- Ga2SeS [P63mc], sheet, 4 layers: DFT-LDA (remark: doubtful) electron affinity 3.83 eV
- C1 N2 Sc1 Zr2 [No. 156], $\mathrm{V_{N}}^{0}$ (next to 6 Zr), 24-atom supercell, elemental reference states: DFT (PBEsol) formation energy 3.66 eV